DFT results

With r²SCAN, we obtain for monoclinic CaNNbO₂ in P2₁/c (remark: has imaginary modes; without LO-TO splitting) a highest optical phonon frequency at Γ of 884 cm-1.